Simulation summary

crystal & space group & functional & VBM k-linear spin-splitting strength (r2SCAN+SOC) [eV Å] & valley splitting at the valence band maximum (r2SCAN) [meV] \\
\hline
ZnPb₄Te₅ & P3m1, no. 156 & r2SCAN with spin-orbit coupling & 2.83 & 0.000 \\